Simulation summary

TiWAlC (P$\bar{6}$m2), keeping the HfWAlC lattice by revPBE => calculated VBM–CBM gap 0.0 eV